Simulation summary

Crystal, Space group, Case, Theory, Remark, Result
fluorinated m-HfO2(-111) slab with 18.3 F atoms per nm² of surface, -, "surface Hf atom (bonded to 7 O and F; 5.5 Å below the adsorbate-free surface's top heavy atom) beside intact adsorbed AlEt3, adsorption density 0.76 nm⁻²", r2SCAN ΔSCF on r2SCAN+rVV10 geometries, "its lab check passed, but had no case like this; the surface is metastable, as it has a lower form; partly dissociated, with a bond stretched by over 18%; a bond of the surface opens; less sure for a transition metal in a compound", ΔE_B(Hf 4f7/2) relative to the substrate line 0.06 eV; ΔBE_initial(Hf 4f7/2) vs. substrate peak 0.10 eV; relaxation contribution to the Hf 4f7/2 chemical shift with respect to the substrate peak -0.04 eV
Cu2Al3, P-3m1, -, PBEsol on rescaled r2SCAN geometries, not checked against measurements, bulk ballistic G/A along [0001] (T = 300 K) 0.572 ×10¹⁵ S/m²